{"compound": "one additional B atom incorporated in an amorphous W2N matrix", "system": "in one cell, at the highest saddle of the easiest endless path, with nearby atoms W 2.05, W 2.12, W 2.14, W 2.17, W 2.21 Å away, without zero-point energy", "method": "r2SCAN", "remark": "not checked against measurements; for H in metallic glasses such barriers are mostly above the measured ones; a learned potential made the glass", "activation energy for B permeation per atom, with respect to α-rhombohedral B [eV]": 1.38, "Ea for diffusion [eV]": 3.48}
{"compound": "one additional O atom incorporated in an amorphous VN matrix", "system": "begun with parallel moments, in one cell, at the highest saddle of the easiest endless path, with nearby atoms V 1.93, V 1.98, V 2.00 Å away, without zero-point energy", "method": "PBEsol", "remark": "not checked against measurements; for H in metallic glasses such barriers are mostly above the measured ones; a learned potential made the glass", "activation energy for permeation per atom relative to triplet O2 gas [eV]": -1.24}
{"compound": "one additional F atom incorporated in an amorphous TaC matrix", "system": "zero-point energy omitted, average of the model structures", "method": "PBEsol on rescaled r²SCAN geometries", "remark": "not checked against measurements; an unconverged hop may be higher; leaves out a cell with no converged saddle; for H in metallic glasses such barriers are mostly above the measured ones; a learned potential made the glass", "per-atom permeation barrier relative to gaseous F2 [eV]": -0.38}
{"compound": "an extra He atom in amorphous Ta36Si14N50", "system": "in one cell, at the highest saddle of the easiest endless path, with nearby atoms Ta 1.88, N 1.96, N 1.97, N 1.99, N 2.16, Ta 2.29, Ta 2.41 Å away, without zero-point energy", "method": "r2SCAN", "remark": "not checked against measurements; a cell of the glass isn't fully settled; the settled glass's own saddles weren't calculated, which makes the barrier unsure; for H in metallic glasses such barriers are mostly above the measured ones; a learned potential made the glass", "permeation activation energy E_perm per helium atom, from the gas phase [eV]": 3.50, "Ea for diffusion [eV]": 2.92}